Simulation summary

formula	symmetry	system	method	result
Ti2NBr	Pmm2	+1.5% biaxial strain in the (001) plane	GGA-PBE	atomic volume 15 Å³/atom
rhombohedral H₃Cu₂O₃Cl	No. 166	+2.4% biaxial strain in (10-10), no Poisson relaxation	r²SCAN	mean nearest-neighbor separation 1.333 angstrom; minimum first-shell coordination distance d_min of Cu 1.937 angstrom; maximum first-shell bond length around copper 2.427 angstrom